DFT results

[r²SCAN] cubic CoSi (P213, #198), B20 structure, (001)[100] slip system sheared, remaining stresses relaxed: bond length d of the most stretched Co–Co pair at a shear strain of 17.5% = 3.032 Å, bond length d of the most stretched Co–Co pair at a shear strain of 18.6% = 3.073 Å, bond length d of the most stretched Co–Co pair at a shear strain of 19.2% = 3.098 Å, bond length d of the most stretched Co–Co pair at a shear strain of 20.1% = 3.135 Å, bond length d of the most stretched Co–Co pair at a shear strain of 21% = 3.191 Å